Simulation summary

DFT (PBEsol) gives VZn₃ in P6₃/mmc an average DOS within approximately ±0.2 eV of the Fermi level of 0.571 states/eV per atom, a G_Hill of 60.51 GPa, a Hill-averaged Young's modulus of 156.7 GPa, an elastic stiffness coefficient c11 of 224.5 GPa, an elastic stiffness coefficient c12 of 92.80 GPa and an elastic stiffness coefficient c13 of 72.51 GPa.

optB88-vdW predicts that ordered AuIn₀.₅Al₁.₅ in P4̄m2 has an average DOS within approximately ±0.2 eV of the Fermi level of 0.295 states/eV per atom.

HSE06 hybrid DFT gives PrAuSi in P6₃mc an average DOS within approximately ±0.2 eV of the Fermi level of 0.269 states/eV per atom, a degree of spin polarisation around EF of 52.34 % and a max. atomic spin moment ms of 2.013 μ_B.

HISS gives LaHgS₂ in Pmma an average DOS within approximately ±0.2 eV of the Fermi level of 0.571 states/eV per atom.

r2SCAN meta-GGA gives Al₂B₃As₃Sb₂ in Imm2 (at 4 GPa) an average DOS within approximately ±0.2 eV of the Fermi level of 0.062 states/eV per atom.

SCAN predicts that Zn₂LaInSi in I4mm has an average DOS within approximately ±0.2 eV of the Fermi level of 0.312 states/eV per atom.

BEEF-vdW predicts that MoIrGe in Imma has an average DOS within approximately ±0.2 eV of the Fermi level of 0.607 states/eV per atom.

r2SCAN+SOC gives CaScSe₂ in R3̄m (on the lattice of CaYSe2) an average DOS within approximately ±0.2 eV of the Fermi level of 0.570 states/eV per atom and a mean magnitude of the group velocity on the Fermi surface of 3.999 10⁵ m/s.